Task: estimate the PBE result for Ba2ZrTiO6 (Amm2) (+2% biaxial strain in the (100) plane) (remark: doubtful).
Answer: min. Ba–1NN distance 2.815 Å